DFT results

Crystal; Symmetry; Theory; Computed band gap [eV]; experiment
PdSeS; P3m1; r²SCAN; 0.00; PdSeS (PdS2 type): band gap = 0.65 eV